Relaxed structures from a DFT study of the aqueous cleavage of the Si-O bond of Si(OH)3-OC(O)CH3 (a cluster model of deposited SiO2) by F⁻; 3 further explicit waters

They can include metastable forms and fragments. Learned potentials proposed many of the starting structures.

The reactants' complex (2 C, 1 F, 12 H, 8 O and 1 Si atoms, charge -1, singlet), relaxed in B3LYP-D4 in a continuum of water:
24
pbc="F F F"
C 0.591 3.726 -2.165
C 0.765 2.449 -1.401
O 1.836 2.005 -1.019
O -0.39 1.815 -1.167
Si -0.579 0.353 -0.339
O -2.177 0.125 -0.523
O -0.121 0.587 1.195
O 0.25 -0.832 -1.08
F 1.135 -1.28 2.315
O 2.498 -1.617 0.14
O -0.69 -3.075 1.838
O -3.005 -1.952 0.949
H 1.559 4.208 -2.34
H -0.072 4.398 -1.599
H 0.095 3.51 -3.124
H -2.558 -0.632 0.004
H -2.168 -2.364 1.294
H 0.389 -0.144 1.681
H 2.089 -1.505 1.045
H 3.206 -0.957 0.094
H -0.327 -3.647 1.145
H 0.027 -2.405 2.024
H 1.136 -1.101 -0.709
H -3.488 -1.665 1.739

The products' complex (2 C, 1 F, 12 H, 8 O and 1 Si atoms, charge -1, singlet), relaxed in B3LYP-D4 in a continuum of water:
24
pbc="F F F"
C 1.315 3.439 0.234
C 0.529 2.215 -0.186
O 0.729 1.72 -1.332
O -0.296 1.731 0.655
Si -1.767 -0.887 -1.309
O -1.955 -2.391 -0.735
O -2.249 0.276 -0.288
O -0.248 -0.616 -1.826
F -2.753 -0.848 -2.589
O -1.229 -2.607 1.824
O 1.806 -1.892 -0.468
O 0.693 -0.688 1.776
H 1.974 3.163 1.074
H 0.627 4.215 0.602
H 1.924 3.836 -0.588
H -1.686 -2.547 0.216
H -1.515 0.856 0.092
H 0.123 0.322 -1.66
H -0.532 -1.9 1.884
H -0.768 -3.433 2.038
H 1.114 -1.511 -1.056
H 2.643 -1.539 -0.805
H 0.327 0.155 1.432
H 1.191 -1.069 1.015

An intermediate (2 C, 1 F, 12 H, 8 O and 1 Si atoms, charge -1, singlet), relaxed in B3LYP-D4 in a continuum of water:
24
pbc="F F F"
C -0.158 2.48 2.306
C -0.347 1.623 1.083
O 0.159 1.942 -0.015
O -1.036 0.545 1.256
Si -1.453 -0.942 0.079
O -0.247 -1.8 0.866
O -2.988 -0.875 0.717
O -1.042 -0.056 -1.268
F -1.853 -2.281 -0.85
O 0.418 -1.409 -3.156
O 1.951 -2.109 -0.913
O 2.687 0.589 -0.541
H -1.105 2.574 2.856
H 0.233 3.469 2.038
H 0.562 1.976 2.972
H 0.178 -1.315 1.588
H -3.117 -0.16 1.356
H -0.566 0.781 -1.042
H 0.88 -0.754 -3.701
H -0.151 -0.878 -2.545
H 1.214 -2.123 -0.264
H 1.497 -1.957 -1.773
H 1.834 1.038 -0.391
H 2.45 -0.359 -0.658
